DFT results

Compound	Space group	Method	Result
Cu1 K1 Li4 O2 Se1	P4/mmm	GW (G0W0@r2SCAN)	calculated minimum vertical band gap 3.893 eV
Pt1 S6 V1 Zr1	P3m1	HSEsol	highest spin moment of any atom 1.287 Bohr magnetons
Ba1 Mg1 O1 Sr2	P4/mmm	OFR2	ΔE$_f$ -1.08 eV per atom
Co1 Ir1 Sc3 Sn1	I4/mmm	PBEsol	magnetic moment per atom 0.05 μB per atom